First-principles data

MgZn2S2Se (Imm2), (100)-oriented surface, film thickness 5.8 Å / BEEF-vdW / electron affinity: 3.80 eV
Ba2SrPd4Bi3 (C222), substitutional Pb impurity at the Bi site (5-fold site), site fraction 1/9 / rev-vdW-DF2 (remark: doubtful: it includes the strain energy of another functional's geometry) / substitution energy: 0.36 eV
orthorhombic YInO3, substitutional Ti impurity at the In site, site fraction 1/8 / PBEsol / net spin moment of the cell: 0.926 μB / largest spin moment on one atom: 0.564 μB
ZrTiPd14 (P4/mmm), neutral Pd vacancy (site 1 of 5), 32-atom cell / PBEsol / density of states within about 0.4 eV of the Fermi level: 0.994 states/eV per atom
Al2GaB3N6 (P31m) / GW (G0W0 from PBE) / calculated band gap: 5.43 eV
Cs2Lu2Bi2S (I4/mmm), neutral Cs vacancy, 35-atom simulation cell / r2SCAN+SOC / density of states within about 0.4 eV of the Fermi level: 0.286 states/eV per atom
Mg6MnGa2 (P-62m), (10-10)-oriented surface, film thickness 20.8 Å / LDA (remark: not the ground state) / net magnetic moment: 0.35 μB per atom
Ta5VPt2 (P-4m2), substitutional Al impurity at the Pt site, site fraction 1/8 / r2SCAN+D3(BJ)-ATM / density of states within about 0.4 eV of the Fermi level: 0.788 states/eV per atom / spin polarisation near the Fermi level: 9.77 % / net spin moment of the cell: 3.597 μB / largest spin moment on one atom: 1.158 μB
InFeIr2O7 (Imma) / PBEsol+SOC (remark: not the ground state) / net magnetic moment: 0.35 μB per atom
L10 VIr, (101)-oriented surface, film thickness 13.1 Å / HSE06 (remark: doubtful: it includes the strain energy of another functional's geometry) / surface energy: 2.34 J/m²
Mo3RuCo2Si3 (P3m1), (11-20) surface, 7.9 Å film / r2SCAN / surface energy: 2.27 J/m²
La2PtAs2 (P63/mmc) / r2SCAN / lattice constant a: 4.376 Å / lattice constant c: 15.35 Å
La2Pd2Au3 (C2/m), (001)-oriented surface, film thickness 6.7 Å / PET-OMAD-S (machine-learned potential) / surface energy: 1.10 J/m²
Au4Cu (I4/mmm) / EAM (force field) / shear modulus (Hill average): 28.70 GPa / Young's modulus (Hill average): 81.71 GPa / Poisson's ratio (Hill average): 0.424 / longitudinal speed of sound in a polycrystal: 3.468 km/s / transverse speed of sound in a polycrystal: 1.262 km/s / elastic Debye temperature: 170.4 K
IrIn2BiO8 (Cmmm) / r2SCAN (remark: not the ground state) / lattice constant a: 6.732 Å / lattice constant b: 6.913 Å / lattice constant c: 6.536 Å
InGa3N2Sb2 (R3m), (11-20) surface, 5.7 Å film / r2SCAN / calculated smallest direct gap: 0.572 eV
MgGeSn2O6 (R3), substitutional Ga impurity at the Sn site (site 2 of 2), site fraction 1/8 / TPSS (remark: doubtful: it includes the strain energy of another functional's geometry) / substitution energy: -0.37 eV
Y3Pt2Ni (P21/m), Sr substituting for Y (next to 1 Ni and 6 Pt), 1 in 12 / LDA (remark: doubtful: it includes the strain energy of another functional's geometry) / substitution energy: 1.29 eV
ZnTiO3 (Cmc21) / WC (remark: doubtful) / mean electron effective mass: 1.96 electron masses
TaPd2 (Immm), substitutional Au impurity at the Pd site, site fraction 1/18 / r2SCAN / substitution energy: 0.35 eV
NbTe4 (P4/mcc), (100) surface, 19.5 Å film / HISS+SOC / work function: 5.04 eV
Ga2TeS (P-3m1), 2D form, 2 layers thick / r2SCAN+D3(BJ) / mean electron effective mass: 0.19 electron masses
La2Pt4GaAl3 (P-4m2), neutral H interstitial, 40-atom simulation cell / HSE06 / density of states within about 0.4 eV of the Fermi level: 0.551 states/eV per atom
BaCaAu2 (Fm-3m), (110)-oriented surface, film thickness 5.3 Å / HSE06 / calculated band gap: 0.00 eV
Pt4Co3NiGa4 (P-1) / PET-OMat-S (machine-learned potential) / bulk modulus: 171 GPa
Ag2SiS3 (Cmc21), (100)-oriented surface, film thickness 17.1 Å / PBEsol / ionization potential: 5.64 eV
Rh2Au3Zn4 (P-3m1) / r2SCAN / lattice constant a: 4.296 Å / lattice constant c: 8.305 Å / density: 13.24 g/cm³ / mean distance to the nearest neighbour: 2.605 Å / shortest distance between two atoms: 2.592 Å
MnPd9Ga2 (P4/mmm), neutral Pd vacancy (site 3 of 4), 48-atom simulation cell / PBEsol (remark: not the ground state; doubtful) / net spin moment of the cell: 15.77 μB
TiPdGe (P-6m2), neutral Ge vacancy, 36-atom simulation cell / r2SCAN / mean outward shift of the defect site's first shell of neighbours: -0.167 Å / largest shift of a host atom: 0.167 Å
Ta2NbSi3C6 (P3m1), neutral Si-on-C antisite (site 1 of 6), 36-atom supercell, referenced to the pure elements / PET-OMat-S (machine-learned potential) / formation energy: 1.88 eV
Sr4Mg3Ag (P4/mmm), (110)-oriented surface, film thickness 8.6 Å / HISS (remark: doubtful: it includes the strain energy of another functional's geometry) / surface energy: 0.50 J/m²
SbAsTe3 (C2/m), 2D form, 2 layers thick / r2SCAN+D3(BJ) / ionization potential: 4.78 eV